Computed values

At the DFT-PBEsol level, tetragonal Cd4 Mg1 Se5 (space group I-4m2, #119) shows a lowest Γ-point phonon frequency excluding acoustic modes (imaginary reported as negative) of 31.29 cm-1.

According to PET-MAD-S 1.6+D3(BJ) (machine-learned potential), rhombohedral As2 In5 P3 (space group R3m, #160) has a lowest Γ-point phonon frequency excluding acoustic modes (imaginary reported as negative) of 33.86 cm-1.

According to PET-MAD-S 1.6 (machine-learned potential), NbWSi4 (space group P21/m) has a lowest Γ-point phonon frequency excluding acoustic modes (imaginary reported as negative) of 144.8 cm-1.

According to DFT-PBEsol, Cd4SSeTe2 (space group R3m) has a lowest Γ-point phonon frequency excluding acoustic modes (imaginary reported as negative) of 23.17 cm-1.